DFT results

When Y12Co6Pb (Im-3) is calculated with DFT-r2SCAN, the field gradient Vzz (Pb) is 0.00 ×10²¹ V/m².

We ran DFT-r2SCAN on Pt8Cu2Au (C2/m) and found that its volume is 15 Å³/atom.

When RuI3Br (P21/m) is calculated with r²SCAN+rVV10, the net magnetic moment is 0.0 μB/atom.

We ran DFT-r2SCAN on CaIn2P2 (P63/mmc) and found that its field gradient Vzz (Ca) is 0.44 ×10²¹ V/m², its field gradient's asymmetry (Ca) is 0.00, its quadrupole coupling size (Ca) is 0.434 MHz, its highest NQR line (Ca) is 0.093 MHz, its field gradient Vzz (In) is -10.3 ×10²¹ V/m² and its field gradient's asymmetry (In) is 0.00.

When Ba2CoMnAl2F14 (C2/c) is calculated with r²SCAN+U, the site moments (Co) is -2.64 μB and the site moments (Mn) is 4.24 μB.

When KB21H18 (C2) is calculated with DFT-r2SCAN, the electron mass (at 15° from the normal to the ab plane) is 1.4 m_e and the electron mass (along b) is 24 m_e.

We ran r²SCAN+rVV10 on Cs3AgCd2Br8 (P-3m1) and found that its electron density of states mass is 0.37 m_e, its effective density of conduction states at 300 K is 5.6e+18 per cm³, its distance to the next conduction band is 1.21 eV, its hole mass is 2.8 m_e, its hole density of states mass is 9.2 m_e and its effective density of valence states at 300 K is 7e+20 per cm³.

We ran DFT-r2SCAN on CdP4O11 (P-1) and found that its elastic constant (C11) is 70.0 GPa, its elastic constant (C12) is 7.1 GPa, its elastic constant (C13) is 11.0 GPa, its elastic constant (C22) is 72.3 GPa, its elastic constant (C23) is 14.7 GPa and its elastic constant (C33) is 59.7 GPa.

When RaSr3Sn2 (Pmc21) is calculated with DFT-r2SCAN, the electrons per atom (filled shells, Sn 5s) is 1.7, the band centre from the valence band top (filled shells, Sn 5s) is -6.33 eV, the electrons per atom (filled shells, Sn 5p) is 4.4 and the band centre from the valence band top (filled shells, Sn 5p) is -0.89 eV.

When the 155Gd Mössbauer spectrum of GdPt2In (P63/mmc) is calculated with DFT-r2SCAN, the isomer shift against a source in SmPd3 (Gd) is 0.32 mm/s, the quadrupole coupling (Gd) is -3.64 mm/s, the field gradient Vzz (Gd) is -8.26 ×10²¹ V/m² and the field gradient's asymmetry (Gd) is 0.00.

We ran r²SCAN+U on Li2CdMnF6 (R3) and found that its hole mass (in the ab plane) is 32 m_e and its hole mass (along c) is 11 m_e.

We ran DFT-r2SCAN on PdZrF6 (P-31c) and found that its net magnetic moment is 0.0 μB/atom.

We ran DFT-r2SCAN on Ba2Cr2OSe2F2 (I4/mmm) and found that its absorption of a small sphere in water (400 to 700 nm) is 5.4 μm²/μm³ and its absorption of a small sphere in water (700 to 1350 nm) is 0.28 μm²/μm³.

We ran DFT-r2SCAN on Co2NiGe (P4/mmm) and found that its largest spin moment within a sphere is 1.66 μB and its best other order less best altermagnet is -335 meV per magnetic atom.

When Mn2Cr13S20 (P-1) is calculated with DFT-r2SCAN, the mean Bader charge (Mn) is 1.28 e, the mean Bader charge (Cr) is 1.36 e and the mean Bader charge (S) is -1.01 e.

When ScAlSe3 (Ama2) is calculated with r²SCAN+rVV10, the mean Bader charge (Sc) is 1.82 e, the mean Bader charge (Al) is 2.23 e and the mean Bader charge (Se) is -1.35 e.